Computed values

DFT (r2SCAN) gives Ga₂SiS (P-4m2, No. 115) a hydrogenic donor binding energy of 16.2 meV, an effective Bohr radius of a hydrogenic donor of 31.8 Å and a static relative permittivity εr screening a point charge of 14.0.